{"formula": "calcium dihydrogen diphosphate", "sg": "C2/c", "case": "chlorine at the oxygen position (Cl(O)), 8f (0.19, 0.17, 0.17)", "xc": "DD-RSH-CAM", "ε(+/-) − E_v [eV]": 6.52, "E_c − ε(+/-) [eV]": 4.17}
{"formula": "magnesium aluminum oxide", "sg": "P3m1", "case": "(11-20) surface plane, terminated by a half-occupied layer of AlO2, with MgAlO2 beneath", "xc": "r2SCAN", "E_surf [J m⁻²]": 2.1, "experimental value": "MgAl2O4 (spinel, Fd-3m): mean surface energy = 1.8 J/m² (surface enthalpy, derived indirectly, oxide melt solution calorimetry)"}
{"formula": "SRO", "sg": "C222_1", "case": "(0 0 1) surface plane, terminated by a half-occupied layer of SrO, with O and Ru beneath", "xc": "r2SCAN", "vacuum work function [eV]": 3.8, "experimental value": "SrRuO3 (Pnma): work function = 4.95 eV"}
{"formula": "Ti1.5Nb0.5AlC", "sg": "P6_3/mmc", "case": "randomly substituted solid solution", "xc": "r2SCAN", "E_mix [meV per atom]": -10.2, "mixing enthalpy interaction parameter [eV per shared site]": -0.109, "density [g/cm^3]": 4.66, "departure of the cell volume from Vegard's law (positive if larger) [%]": -0.1}
{"formula": "cesium tetraiodomercurate(II)", "sg": "P2_1/m", "case": "(0 0 1) surface plane, Cs-terminated, with I beneath, from the bulk band edges", "xc": "r2SCAN+rVV10", "ionisation energy [eV]": 5.2}
{"formula": "Ga4AsP3", "sg": "P-43m", "case": "neutral As vacancy, As-rich", "xc": "r2SCAN", "E_form [eV]": 3.9}
{"formula": "As2O5", "sg": "P212121", "case": "As vacancy, site 4a at 0.12 0.65 0.9, in equilibrium with the phases into which the crystal would decompose", "xc": "r2SCAN with HSE06 band edges", "remark": "further charges may be stable", "formation energy E_f of the defect with charge -5 for a Fermi level at the top of the valence band [eV]": 24.11}
{"formula": "hP16-WB3", "sg": "P63/mmc", "case": "(0001) surface, ending in half a plane of W over 3 B", "xc": "r2SCAN", "direction-averaged surface stress (tensile positive) [N/m]": 0.7}